Relaxed structures from a DFT study of these cases:
- a Ga dangling bond (backed by three N) with Ge in place of the Ga near the interface of SiO2 on the polar faces of Al0.25Ga0.75N
- a Ga dangling bond (backed by three N) near the interface of SiO2 on the polar faces of Al0.25Ga0.75N

They can include metastable forms and reference structures, such as a clean host or a free molecule. Learned potentials proposed many of the starting structures, and made any amorphous part.

A periodic cell (Al20Ga58GeH5N75O73Si33, charge +2), relaxed in HSE06:
265
Lattice="11.4786 0 0 -0.4415 11.4701 0 0.8757 -0.6175 24.9292" pbc="T T T"
N 8.436 7.131 0.501
N 2.249 8.793 0.476
N 4.554 11.009 0.627
N 9.336 4.108 0.72
N 3.232 5.665 0.74
N 0.103 6.398 0.723
N 5.362 7.871 0.714
N 6.176 4.838 0.786
N 1.809 0.356 0.905
N 7.152 1.848 0.919
N 0.962 3.335 0.888
N 10.688 9.502 0.875
N 7.706 10.264 0.884
N 10.3 1.087 0.979
N 4.059 2.635 1.004
Ga 10.225 7.653 1.246
Ga 4.031 9.24 1.234
Ga 3.668 0.785 1.342
Ga 7.962 5.36 1.263
Ga 1.86 6.983 1.275
Ga 7.152 8.45 1.319
Al 0.985 10.004 1.292
Ga 6.718 0.025 1.381
Ga 8.939 2.342 1.434
Ga 2.714 3.92 1.441
Ga 11.089 4.648 1.352
Al 4.95 6.116 1.396
Al 9.416 10.797 1.448
Al 0.523 1.594 1.493
Ga 5.834 3.114 1.531
N 10.188 7.641 3.24
N 4.02 9.15 3.246
N 1.016 9.905 3.226
N 6.682 0.011 3.34
N 3.635 0.774 3.328
N 11.084 4.614 3.315
N 7.946 5.374 3.275
N 4.917 6.144 3.305
N 1.885 6.935 3.279
N 7.072 8.406 3.282
N 9.361 10.716 3.333
N 0.544 1.565 3.366
N 8.885 2.331 3.39
N 2.717 3.922 3.387
N 5.816 3.13 3.453
Ga 1.86 0.239 3.899
Ga 10.235 1.043 3.936
Ga 9.304 4.135 3.935
Al 6.223 4.9 3.934
Al 3.171 5.67 3.918
Ga 0.081 6.402 3.88
Ga 8.423 7.145 3.898
Al 5.329 7.911 3.875
Al 2.295 8.678 3.89
Ga 10.698 9.422 3.864
Ga 7.574 10.196 3.914
Ga 4.479 10.935 3.936
Ga 7.116 1.795 3.981
Ga 4.023 2.576 3.96
Ga 0.945 3.361 3.965
N 6.205 4.88 5.849
N 3.124 5.655 5.83
N 5.297 7.933 5.801
N 2.294 8.636 5.828
N 10.671 9.409 5.834
N 1.827 0.224 5.869
N 10.213 1.008 5.89
N 7.081 1.743 5.93
N 3.994 2.549 5.917
N 0.893 3.344 5.916
N 9.333 4.116 5.908
N 0.08 6.348 5.881
N 8.412 7.151 5.876
N 7.522 10.215 5.888
N 4.483 10.904 5.92
Ga 8.873 2.288 6.448
Al 1.828 6.883 6.423
Ga 10.2 7.639 6.437
Ga 9.327 10.673 6.442
Al 6.654 -0.017 6.476
Ga 3.587 0.739 6.491
Ga 0.508 1.517 6.473
Ga 5.774 3.082 6.481
Ga 2.678 3.869 6.48
Al 11.077 4.591 6.459
Ga 7.96 5.362 6.492
Ga 4.881 6.157 6.51
Ga 7.052 8.42 6.473
Al 4.015 9.148 6.472
Ga 0.953 9.905 6.47
N 1.816 6.837 8.326
N 6.639 -0.016 8.378
N 0.521 1.45 8.441
N 8.86 2.257 8.391
N 2.692 3.817 8.44
N 11.058 4.54 8.38
N 10.156 7.635 8.424
N 4.021 9.099 8.405
N 9.327 10.629 8.41
N 3.534 0.757 8.476
N 5.724 3.101 8.452
N 7.891 5.328 8.492
N 4.902 6.142 8.523
N 6.995 8.381 8.456
N 0.933 9.918 8.476
Ga 11.526 6.35 8.888
Al 1.805 0.203 9.021
Ga 10.185 0.962 8.977
Ga 7.073 1.783 8.994
Al 3.982 2.554 8.965
Ga 0.933 3.254 9.017
Ga 9.27 4.036 8.951
Ga 8.364 7.15 8.99
Ga 2.246 8.58 9.036
Ga 10.646 9.389 9.047
Ga 7.533 10.175 8.998
Ga 4.443 10.902 9.002
Al 6.138 4.833 9.076
Ga 3.114 5.595 9.127
Al 5.289 7.897 9.152
N 3.943 2.557 10.832
N 11.475 6.338 10.827
N 10.167 0.939 10.891
N 7.135 1.789 10.93
N 7.573 10.182 10.913
N 1.79 0.178 10.964
N 0.844 3.193 11.019
N 9.243 3.997 10.964
N 6.145 4.822 11.049
N 8.393 7.141 10.997
N 2.203 8.46 10.986
N 4.406 10.878 11.004
N 3.043 5.593 11.113
N 5.239 7.974 11.155
Ga 3.587 0.781 11.324
Ga 11.019 4.521 11.306
N 10.647 9.258 11.32
Ga 7.94 5.307 11.363
Ga 6.652 0.008 11.511
Al 0.416 1.388 11.526
Al 8.872 2.2 11.53
Ga 5.715 2.956 11.572
Ge 10.145 7.427 11.593
Ga 9.282 10.678 11.646
Ga 2.648 3.754 11.726
Al 1.678 6.752 11.694
Ga 7.058 8.496 11.715
Al 3.81 9.198 11.688
Ga 1.078 9.858 11.679
Ga 4.828 6.127 11.813
O 9.972 6.299 12.987
O 11.646 0.852 13.148
O 5.283 2.116 13.13
O 2.646 9.762 13.123
O 9.254 2.156 13.206
H 2.627 3.562 13.246
O 6.894 -0.195 13.26
O 1.038 6.486 13.331
O 7.657 8.89 13.414
O 5.127 6.071 13.614
O 9.035 11.091 13.801
Si 10.27 1.154 13.939
Si 11.175 6.024 14.117
Si 7.482 10.365 14.064
O 11.052 4.455 14.55
O 6.736 3.655 14.608
O 3.711 7.964 14.586
Si 5.556 2.499 14.669
Si 3.108 9.451 14.711
O 4.264 10.53 14.944
Si 4.371 6.53 14.97
O 10.748 1.849 15.311
O 4.163 3.037 15.264
O 3.178 5.469 15.304
O 10.718 6.916 15.365
O 6.008 1.258 15.602
O 1.554 3.269 15.561
O 8.246 5.787 15.575
O 6.872 10.416 15.554
Si 11.428 3.288 15.689
O 1.986 9.497 15.849
Si 5.877 -0.33 15.886
Si 2.994 3.949 15.859
Si 7.489 4.338 15.871
Si 9.326 6.869 16.212
O 5.311 6.747 16.299
O 8.877 8.428 16.385
O 8.517 3.255 16.454
O 11.102 9.836 16.693
O 6.328 4.506 16.983
O 10.898 3.544 17.211
Si 1.119 9.475 17.228
Si 9.627 9.552 17.308
O 3.092 3.987 17.441
O 4.991 10.79 17.386
O 8.736 10.887 17.495
Si 5.852 5.917 17.614
O 9.707 6.364 17.685
Si 9.402 3.197 17.816
O 1.166 8.031 17.991
O 1.654 10.621 18.255
O 7.175 6.456 18.407
O 9.255 1.772 18.547
O 4.667 5.709 18.676
Si 8.696 0.274 18.81
Si 3.346 4.769 18.808
Si 8.665 5.918 18.841
O 9.928 9.046 18.814
Si 5.58 -0.261 18.947
O 8.833 4.301 18.866
O 7.118 0.217 19.075
O 2.085 5.728 19.12
O 4.679 1.063 19.204
Si 1.549 7.231 19.377
Si 1.871 -0.25 19.761
O 3.6 3.573 19.849
O 4.692 9.905 19.841
O 2.212 1.328 19.881
O 2.772 8.059 20.018
O 9.33 -0.412 20.138
Si 3.694 1.985 20.114
O 9.103 6.554 20.24
Si 10.071 9.967 20.15
O 11.406 10.861 20.191
O 11.74 7.063 20.376
Si 3.473 9.309 20.766
O 2.398 10.514 20.845
Si 10.295 7.244 21.09
O 10.043 8.836 21.295
O 4.303 1.945 21.603
O 5.767 -0.234 22.138
O 3.693 8.766 22.3
O 10.123 6.532 22.576
Si 5.191 1.158 22.667
O 5.339 4.212 23.237
O 1.616 7.257 23.219
O 6.135 8.61 23.216
O 11.423 4.269 23.327
O 10.153 1.894 23.414
O 8.741 4.1 23.42
O 2.721 4.646 23.367
O 7.37 6.236 23.405
O 6.369 1.926 23.48
O 8.151 -0.585 23.626
O 1.49 0.837 23.556
O 4.621 6.599 23.568
O 8.696 8.308 23.584
Si 2.71 8.362 23.553
Ga 5.966 10.346 23.561
Ga 1.171 5.54 23.686
Si 8.931 6.725 23.672
O 1.942 9.81 23.712
O 10.283 10.317 23.708
O 4.072 0.598 23.781
Si 10.162 3.437 23.826
Ga 6.979 3.699 23.759
Ga 11.221 0.564 23.919
Si 4.165 5.05 23.859
Si 6.111 7.196 23.86
Si 8.803 9.822 24.044
Si 2.656 -0.108 24.069
H 7.982 1.203 24.825
H 1.864 2.684 24.793
H 11.51 8.989 24.785
H 5.052 2.05 24.922

A periodic cell (Al20Ga58GeH5N75O73Si33, charge +1, net moment 1 μB), relaxed in HSE06:
265
Lattice="11.4786 0 0 -0.4415 11.4701 0 0.8757 -0.6175 24.9292" pbc="T T T"
N 8.423 7.152 0.482
N 2.23 8.814 0.462
N 4.539 11.024 0.609
N 9.317 4.128 0.696
N 3.216 5.686 0.72
N 0.085 6.419 0.703
N 5.348 7.889 0.693
N 6.16 4.86 0.763
N 1.788 0.375 0.891
N 7.133 1.868 0.895
N 0.945 3.359 0.865
N 10.672 9.526 0.855
N 7.693 10.279 0.854
N 10.283 1.109 0.955
N 4.038 2.66 0.986
Ga 7.945 5.382 1.246
Ga 10.21 7.676 1.23
Ga 4.015 9.257 1.222
Ga 3.652 0.808 1.324
Ga 11.069 4.669 1.334
Ga 1.842 7.002 1.262
Ga 7.137 8.469 1.302
Al 0.967 10.026 1.286
Ga 6.705 0.044 1.36
Ga 8.919 2.364 1.413
Ga 2.695 3.946 1.429
Al 4.933 6.137 1.381
Al 9.399 10.82 1.428
Al 0.505 1.62 1.475
Ga 5.816 3.136 1.511
N 7.922 5.404 3.247
N 10.166 7.672 3.215
N 3.999 9.177 3.227
N 0.995 9.936 3.211
N 6.66 0.039 3.313
N 3.615 0.806 3.307
N 0.524 1.599 3.343
N 11.061 4.646 3.288
N 4.895 6.173 3.285
N 1.865 6.965 3.257
N 7.048 8.435 3.257
N 9.337 10.747 3.308
N 8.861 2.362 3.361
N 5.793 3.161 3.428
N 2.696 3.955 3.367
Ga 10.674 9.453 3.849
Ga 1.839 0.274 3.886
Ga 10.213 1.076 3.912
Ga 4.001 2.61 3.947
Ga 0.922 3.396 3.948
Ga 9.281 4.167 3.915
Al 6.201 4.93 3.921
Al 3.148 5.701 3.909
Ga 0.058 6.434 3.863
Ga 8.401 7.175 3.879
Al 5.308 7.939 3.864
Al 2.273 8.707 3.878
Ga 7.549 10.224 3.897
Ga 4.457 10.966 3.919
Ga 7.091 1.825 3.959
N 6.178 4.915 5.827
N 3.097 5.692 5.816
N 0.056 6.39 5.846
N 8.385 7.187 5.842
N 5.274 7.966 5.785
N 2.269 8.672 5.808
N 10.645 9.449 5.808
N 1.801 0.27 5.851
N 10.187 1.052 5.854
N 7.048 1.778 5.899
N 3.967 2.593 5.897
N 0.867 3.392 5.888
N 9.306 4.158 5.875
N 7.489 10.248 5.86
N 4.455 10.939 5.895
Ga 8.842 2.329 6.418
Al 11.05 4.64 6.442
Al 1.797 6.919 6.416
Ga 10.171 7.674 6.42
Ga 9.295 10.719 6.412
Al 6.625 0.02 6.457
Ga 3.566 0.783 6.474
Ga 0.477 1.572 6.453
Ga 5.749 3.12 6.475
Ga 2.646 3.908 6.481
Ga 7.934 5.404 6.482
Ga 4.855 6.19 6.506
Ga 7.032 8.45 6.466
Al 3.991 9.183 6.458
Ga 0.927 9.946 6.452
N 8.819 2.3 8.341
N 11.023 4.604 8.34
N 1.778 6.881 8.312
N 6.603 0.025 8.352
N 3.515 0.811 8.449
N 0.486 1.525 8.411
N 5.697 3.144 8.442
N 2.655 3.862 8.436
N 10.119 7.682 8.376
N 6.978 8.411 8.445
N 3.998 9.136 8.386
N 0.907 9.976 8.446
N 9.279 10.694 8.357
N 7.86 5.374 8.461
N 4.873 6.177 8.51
Ga 10.148 1.022 8.936
Ga 9.245 4.076 8.928
Ga 11.476 6.407 8.916
Al 1.774 0.279 8.961
Ga 7.05 1.82 8.986
Al 3.952 2.608 8.965
Ga 0.874 3.34 9.041
Ga 8.357 7.179 9.011
Ga 2.22 8.619 9.011
Ga 10.585 9.443 9.006
Ga 7.498 10.217 8.972
Ga 4.414 10.941 8.991
Al 6.12 4.875 9.077
Ga 3.078 5.643 9.126
Al 5.269 7.931 9.145
N 10.136 1.02 10.844
N 3.916 2.604 10.838
N 11.43 6.423 10.825
N 1.759 0.268 10.898
N 7.106 1.808 10.92
N 9.188 3.997 10.866
N 7.528 10.219 10.884
N 0.781 3.291 11.024
N 8.39 7.148 11.026
N 2.155 8.533 10.978
N 4.37 10.914 10.983
N 6.124 4.855 11.052
N 3.009 5.651 11.104
N 5.222 7.999 11.128
N 10.575 9.412 11.064
Ga 3.558 0.82 11.285
Ga 7.943 5.313 11.37
Ga 0.931 9.925 11.366
Ga 6.613 0.035 11.515
Al 0.38 1.48 11.483
Al 8.848 2.254 11.509
Ga 10.907 4.618 11.462
Ga 9.245 10.759 11.549
Ga 5.696 2.989 11.569
Ga 2.589 3.813 11.723
Al 1.613 6.786 11.706
Ge 10.148 7.542 11.714
Ga 7.056 8.507 11.682
Al 3.801 9.221 11.706
Ga 4.798 6.161 11.803
O 10.11 5.492 12.939
O 11.656 0.919 13.099
O 5.35 2.11 13.131
O 9.271 2.197 13.191
H 2.623 3.586 13.243
O 2.944 9.552 13.227
O 6.872 -0.24 13.257
O 1.039 6.369 13.339
O 7.681 8.877 13.376
O 5.05 6.118 13.611
O 9.045 11.112 13.71
Si 10.284 1.172 13.905
Si 7.52 10.352 14.019
Si 11.21 5.796 14.129
Si 5.649 2.409 14.682
O 6.806 3.582 14.678
Si 3.216 9.344 14.826
O 11.301 4.394 14.924
O 3.66 7.824 15.027
Si 4.364 6.387 15.052
O 10.562 6.884 15.134
O 4.379 10.404 15.113
O 10.768 1.75 15.33
O 4.26 2.872 15.327
O 3.209 5.26 15.31
O 7.007 10.378 15.545
O 6.146 1.176 15.599
O 8.215 5.71 15.624
O 1.69 2.939 15.707
O 1.969 9.57 15.831
Si 11.569 3.085 15.852
Si 3.075 3.757 15.914
Si 7.57 4.223 15.95
Si 5.575 11.073 15.944
Si 9.321 6.804 16.172
O 5.404 6.475 16.321
O 8.878 8.353 16.447
O 8.683 3.207 16.505
O 11.075 9.815 16.73
O 6.457 4.302 17.128
Si 1.122 9.486 17.208
O 11.056 3.264 17.39
Si 9.614 9.487 17.361
O 3.225 3.892 17.489
O 5.195 10.784 17.472
O 9.804 6.265 17.618
O 8.685 10.792 17.614
Si 5.956 5.742 17.671
Si 9.511 3.082 17.902
O 1.196 8.04 17.985
O 1.66 10.627 18.244
O 7.283 6.344 18.416
O 9.273 1.684 18.657
Si 3.414 4.731 18.828
O 4.777 5.614 18.755
Si 8.793 5.842 18.819
Si 8.703 0.2 18.935
O 8.988 4.234 18.923
O 9.964 8.979 18.859
Si 5.629 -0.26 19.028
O 2.161 5.727 19.038
O 4.682 1.045 19.229
O 7.142 0.232 19.282
Si 1.604 7.213 19.343
Si 1.879 -0.261 19.75
O 2.212 1.316 19.889
O 3.577 3.565 19.918
O 4.71 9.891 19.88
O 2.815 8.033 20.016
Si 3.689 1.971 20.133
O 9.208 6.522 20.207
Si 10.121 9.908 20.185
O 11.414 10.859 20.18
O 8.905 10.956 20.242
O 11.823 6.991 20.373
Si 3.479 9.294 20.774
O 2.395 10.49 20.834
Si 10.38 7.193 21.088
O 10.172 8.782 21.329
O 4.287 1.934 21.624
O 5.759 -0.23 22.139
O 3.684 8.77 22.315
O 10.143 6.505 22.58
Si 5.19 1.157 22.676
O 5.323 4.213 23.223
O 1.591 7.275 23.212
O 6.145 8.616 23.189
O 11.425 4.261 23.312
O 2.71 4.67 23.345
O 10.137 1.906 23.392
O 8.729 4.107 23.391
O 7.373 6.251 23.387
O 1.483 0.858 23.536
O 6.367 1.935 23.475
O 4.624 6.606 23.546
O 8.714 8.322 23.541
O 8.141 -0.575 23.602
Si 2.682 8.38 23.554
Ga 5.958 10.346 23.557
Ga 6.968 3.714 23.744
Ga 1.154 5.553 23.673
Si 8.935 6.74 23.653
O 1.916 9.829 23.695
O 10.275 10.339 23.681
O 4.068 0.596 23.787
Si 10.148 3.448 23.806
Si 4.154 5.065 23.842
Si 6.109 7.206 23.841
Ga 11.213 0.585 23.899
Si 8.798 9.836 24.016
Si 2.641 -0.092 24.059
H 7.96 1.223 24.8
H 1.848 2.71 24.77
H 11.498 9.013 24.765
H 5.024 2.084 24.905

A periodic cell (Al20Ga58GeH5N75O73Si33), relaxed in HSE06:
265
Lattice="11.4786 0 0 -0.4415 11.4701 0 0.8757 -0.6175 24.9292" pbc="T T T"
N 8.416 7.161 0.479
N 2.22 8.823 0.457
N 4.532 11.029 0.601
N 9.308 4.136 0.685
N 3.208 5.694 0.711
N 0.076 6.426 0.693
N 5.341 7.897 0.685
N 6.152 4.868 0.752
N 10.664 9.535 0.846
N 7.687 10.287 0.842
N 1.778 0.382 0.884
N 10.275 1.117 0.943
N 7.124 1.876 0.883
N 0.936 3.366 0.854
N 4.029 2.669 0.977
Ga 7.937 5.389 1.244
Ga 10.203 7.685 1.228
Ga 4.007 9.263 1.221
Ga 3.643 0.816 1.319
Ga 11.06 4.677 1.329
Ga 1.832 7.009 1.26
Ga 7.129 8.478 1.301
Al 0.956 10.034 1.287
Ga 6.698 0.053 1.355
Ga 8.91 2.372 1.406
Ga 2.685 3.955 1.426
Al 4.925 6.145 1.377
Al 9.391 10.828 1.424
Al 0.496 1.629 1.47
Ga 5.807 3.144 1.505
N 7.912 5.415 3.236
N 1.856 6.975 3.245
N 10.157 7.683 3.204
N 7.038 8.445 3.248
N 3.989 9.186 3.218
N 0.986 9.945 3.204
N 6.65 0.05 3.301
N 3.606 0.816 3.295
N 0.514 1.611 3.332
N 8.851 2.373 3.348
N 11.05 4.657 3.276
N 4.885 6.182 3.277
N 9.326 10.757 3.298
N 5.783 3.173 3.417
N 2.686 3.967 3.358
Ga 1.829 0.286 3.884
Ga 10.203 1.088 3.907
Ga 3.992 2.622 3.945
Ga 0.911 3.409 3.946
Ga 9.271 4.179 3.913
Al 6.192 4.941 3.919
Al 3.138 5.713 3.909
Ga 0.047 6.445 3.864
Ga 8.392 7.186 3.879
Al 5.299 7.949 3.865
Al 2.263 8.716 3.877
Ga 10.663 9.462 3.85
Ga 7.538 10.234 3.896
Ga 4.448 10.976 3.917
Ga 7.082 1.836 3.955
N 1.791 0.285 5.838
N 10.175 1.068 5.839
N 6.168 4.928 5.818
N 3.083 5.706 5.809
N 0.045 6.404 5.833
N 8.376 7.2 5.829
N 5.264 7.978 5.777
N 2.259 8.682 5.798
N 10.632 9.461 5.798
N 7.475 10.26 5.847
N 7.036 1.79 5.888
N 3.957 2.606 5.887
N 0.855 3.408 5.878
N 9.296 4.174 5.863
N 4.444 10.951 5.885
Ga 0.465 1.587 6.448
Ga 8.83 2.346 6.416
Al 11.039 4.658 6.448
Al 1.78 6.931 6.424
Ga 10.161 7.685 6.431
Ga 9.282 10.734 6.407
Al 6.614 0.033 6.456
Ga 3.556 0.796 6.473
Ga 5.739 3.134 6.475
Ga 2.635 3.922 6.482
Ga 7.924 5.421 6.488
Ga 4.843 6.202 6.508
Ga 7.025 8.46 6.471
Al 3.98 9.193 6.458
Ga 0.916 9.958 6.451
N 6.586 0.041 8.344
N 8.803 2.32 8.329
N 11.01 4.621 8.333
N 1.758 6.894 8.312
N 9.258 10.718 8.336
N 3.507 0.826 8.44
N 0.473 1.541 8.393
N 5.686 3.158 8.432
N 2.646 3.876 8.428
N 10.108 7.695 8.368
N 6.969 8.425 8.435
N 3.986 9.149 8.379
N 0.9 9.993 8.424
N 7.848 5.391 8.451
N 4.859 6.189 8.499
Al 1.761 0.296 8.947
Ga 10.133 1.043 8.927
Ga 9.235 4.095 8.935
Ga 7.04 1.835 8.988
Al 3.943 2.625 8.964
Ga 0.859 3.359 9.04
Ga 11.452 6.424 8.977
Ga 2.203 8.631 9.013
Ga 10.564 9.461 9.009
Ga 7.484 10.231 8.968
Ga 4.403 10.95 8.996
Al 6.11 4.891 9.075
Ga 3.058 5.66 9.129
Ga 8.357 7.198 9.052
Al 5.261 7.942 9.141
N 10.117 1.065 10.829
N 3.913 2.616 10.834
N 1.754 0.294 10.876
N 7.093 1.821 10.918
N 9.169 4.018 10.862
N 11.412 6.422 10.861
N 7.508 10.238 10.878
N 0.78 3.294 11.004
N 6.106 4.862 11.042
N 8.354 7.165 11.024
N 2.133 8.557 10.979
N 10.559 9.495 10.983
N 4.356 10.922 10.989
N 2.998 5.664 11.1
N 5.203 8.006 11.109
Ga 3.543 0.833 11.265
Ga 7.929 5.349 11.346
Ga 0.884 9.946 11.303
Ga 6.604 0.047 11.522
Al 0.369 1.498 11.464
Al 8.834 2.283 11.516
Ga 10.906 4.637 11.474
Ga 9.243 10.788 11.497
Ga 5.687 3.005 11.567
Ga 2.571 3.826 11.713
Al 1.575 6.785 11.717
Ga 7.052 8.502 11.663
Al 3.792 9.211 11.7
Ga 4.784 6.172 11.791
Ge 10.139 7.635 11.972
O 11.648 0.933 13.079
O 5.358 2.141 13.143
O 10.202 5.212 13.071
O 9.243 2.177 13.199
H 2.62 3.579 13.232
O 6.882 -0.189 13.269
O 3.022 9.445 13.264
O 1.09 6.319 13.369
O 7.607 8.888 13.376
O 5.018 6.133 13.606
O 9.051 11.105 13.716
Si 10.279 1.168 13.897
Si 7.519 10.366 14.007
Si 11.28 5.722 14.174
Si 5.686 2.398 14.691
O 6.852 3.56 14.704
Si 3.254 9.293 14.861
O 11.459 4.425 15.127
Si 4.37 6.344 15.069
O 10.597 6.838 15.144
O 4.395 10.38 15.146
O 3.682 7.787 15.169
O 10.785 1.746 15.32
O 3.22 5.208 15.319
O 4.315 2.855 15.376
O 7.029 10.375 15.546
O 6.172 1.16 15.607
O 1.752 2.81 15.738
O 8.247 5.676 15.662
O 1.982 9.558 15.836
Si 11.634 3.024 15.904
Si 3.094 3.706 15.926
Si 7.622 4.184 15.976
Si 5.599 11.059 15.951
Si 9.368 6.768 16.181
O 5.449 6.379 16.312
O 8.749 3.181 16.53
O 8.908 8.316 16.463
O 11.085 9.808 16.748
O 6.519 4.237 17.172
Si 1.136 9.474 17.208
Si 9.627 9.458 17.371
O 11.118 3.144 17.453
O 3.212 3.872 17.505
O 5.228 10.778 17.488
O 9.843 6.243 17.639
O 8.687 10.755 17.642
Si 5.997 5.682 17.677
Si 9.561 3.034 17.933
O 1.209 8.032 17.998
O 1.677 10.615 18.247
O 7.314 6.297 18.435
O 9.274 1.648 18.696
Si 3.432 4.717 18.831
O 4.806 5.579 18.755
Si 8.83 5.808 18.829
O 9.05 4.203 18.947
O 9.984 8.953 18.871
Si 5.64 -0.271 19.04
Si 8.708 0.165 18.962
O 2.19 5.723 19.05
O 4.693 1.035 19.24
O 7.151 0.207 19.324
Si 1.617 7.202 19.35
Si 1.887 -0.267 19.745
O 2.218 1.311 19.883
O 3.591 3.557 19.929
O 4.713 9.88 19.889
O 2.819 8.027 20.034
Si 3.694 1.964 20.133
O 9.226 6.499 20.221
Si 10.14 9.886 20.192
O 11.421 10.855 20.176
O 8.911 10.916 20.268
O 11.841 6.963 20.382
Si 3.481 9.293 20.783
O 2.399 10.49 20.839
Si 10.399 7.174 21.095
O 10.21 8.764 21.338
O 4.278 1.927 21.629
O 5.752 -0.233 22.139
O 3.684 8.777 22.328
O 10.152 6.5 22.594
Si 5.186 1.155 22.677
O 5.315 4.213 23.217
O 1.585 7.281 23.208
O 6.15 8.617 23.177
O 11.425 4.257 23.302
O 2.705 4.68 23.333
O 10.132 1.91 23.38
O 8.721 4.105 23.377
O 7.374 6.257 23.383
O 1.48 0.866 23.524
O 6.366 1.937 23.468
O 4.625 6.609 23.537
O 8.717 8.329 23.527
O 8.135 -0.572 23.59
Si 2.672 8.388 23.558
Ga 5.953 10.344 23.556
Ga 6.962 3.718 23.74
Ga 1.146 5.557 23.668
Si 8.934 6.748 23.653
O 1.903 9.836 23.685
O 10.269 10.349 23.665
O 4.064 0.596 23.788
Si 10.142 3.452 23.796
Si 4.149 5.07 23.835
Si 6.108 7.21 23.836
Ga 11.208 0.592 23.892
Si 8.794 9.843 24.006
Si 2.632 -0.087 24.055
H 7.95 1.232 24.789
H 1.84 2.719 24.761
H 11.492 9.023 24.757
H 5.009 2.094 24.897
